Calculated properties

formula  system  method  remark  result
a Ge dangling bond (backed by three Ge) near the interface of GeO2 on Ge(001)  0.9 Å into the Ge from interface 1, total charge 0, reaction: Ge• + HF → Ge-F + H  LC-ωPBE  one path at one site in one model; a route with other bond changes is lower; more than one step, with one saddle converged; not checked against measurements  ΔE_TS vs. DB⁰ + HF(g) 1.49 eV
near-interface trivalent silicon (two Si back bonds, one O back bond), HfSiO4 on Si(001)  0.6 Å into the Si from interface 2, the lower (001) face of Si against HfSiO4, total charge 0, reaction: Si• + HF → Si-F + H  LC-ωPBE  one path at one site in one model; the released atom ends up bonded, not free; an end point may not be fully relaxed; more than one step, with one saddle converged; not checked against measurements  ΔE_TS vs. DB⁰ + HF(g) 1.45 eV
near-interface Ga dangling bond backed by three N, Al2SiO5 on GaN(0001)  0.9 Å into the GaN from interface 1, the Ga face, (0001), of GaN against Al2SiO5, total charge 0, reaction: Ga• + HF → Ga-F + H  r2SCAN+rVV10  one path at one site in one model; not checked against measurements  ΔE_TS vs. DB⁰ + HF(g) 0.97 eV; E_FS − E(DB⁰) − E(HF, gas) 0.29 eV; reaction energy for infinitely separated reactants and products 0.34 eV
near-interface trivalent silicon (two Si back bonds, one O back bond), HfO2 on Si(001)  0.4 Å into the Si from interface 1, the upper (001) face of Si against HfO2, total charge 0, reaction: Si• + HF → Si-F + H  HISS  one path at one site in one model; the released atom ends up bonded, not free; an end point may not be fully relaxed; more than one step, with one saddle converged; not checked against measurements  ΔE_TS vs. DB⁰ + HF(g) 0.35 eV
gallium dangling bond back-bonded to three nitrogen atoms near the interface of SiO2 on polar GaN faces  0.7 Å into the GaN from interface 1, the Ga face, (0001), of GaN against SiO2, total charge 0, reaction: among the atoms of Ga• + HF, a step that breaks N-Ga, Ga-F and O-H and forms Ga-H, Ga-F and Ga-O  LC-ωPBE  one path at one site in one model; a more direct path may be much lower; more than one step, with one saddle converged; not checked against measurements  ΔE_TS vs. DB⁰ + HF(g) 0.62 eV
a Si dangling bond (backed by two O and one Si) near the interface of SiO2 on Si(110)  1.4 Å into the amorphous SiO2 from interface 1, total charge 0, reaction: Si• + HF → Si-F + H  LC-ωPBE  one path at one site in one model; the released atom ends up bonded, not free; more than one step, with one saddle converged; not checked against measurements  ΔE_TS vs. DB⁰ + HF(g) 0.44 eV
interfacial Si dangling bond with two Si and one Ge neighbours at HfO2/SiO2 on Si0.75Ge0.25(001) coherently strained to Si  0.4 Å into the Si0.75Ge0.25 from interface 1, the upper (001) face of Si0.75Ge0.25 against SiO2, total charge 0, reaction: among the atoms of Si• + HF, a step that breaks Ge-Si, Hf-F and O-H and forms Si-F and Si-H  r2SCAN  one path at one site in one model; a more direct path may be much lower; not checked against measurements  ΔE_TS vs. DB⁰ + HF(g) 0.95 eV
silicon dangling bond back-bonded to three nitrogen atoms near the interface of Si3N4 on polar Al0.25Ga0.75N faces  5.1 Å into the amorphous Si3N4 from interface 2, the N face, (000-1), of Al0.25Ga0.75N against Si3N4, total charge 0, reaction: Si• + HF → Si-F + H  RPBE  one path at one site in one model; a higher saddle may be missing; more than one step, with one saddle converged; not checked against measurements  ΔE_TS vs. DB⁰ + HF(g) 0.66 eV